CaSe2O5 (001) (C2/c), 13.4 Å film by HISS => ionization potential (IP) 7.87 eV